Simulation summary

Calculations on WSe2 (tungsten selenide) (space group P6_3/mmc) (2H, uniaxial tensile stress along [10-10]) with r²SCAN+rVV10 yield a stiffness of the softest long-wavelength acoustic mode at a tensile strain of 25% of 3.8 GPa. With r²SCAN+rVV10, we obtain for SnS2 (space group P-3m1) (1T polytype, in shear on (0001) along [-1100], other stresses relaxed) (remark: the indices depend on the axes' setting, which may be turned 180° about c from the usual one) a minimum acoustic wave modulus ρv_min² (10.5% shear strain) of -0.4 GPa. Calculations on PtCoO2 (space group R-3m) (delafossite structure, in shear on (0001) along [01-10], other stresses relaxed) with r2SCAN yield a minimum acoustic wave modulus ρv_min² (35% shear strain) of 41.2 GPa. Calculations on Ni3Sn4 (space group C2/m) (Ni3Sn4-type structure, axes b < c < a, β = 105°, in shear on (100) along [010], other stresses relaxed) with r2SCAN yield a minimum acoustic wave modulus ρv_min² (24.5% shear strain) of 2.1 GPa.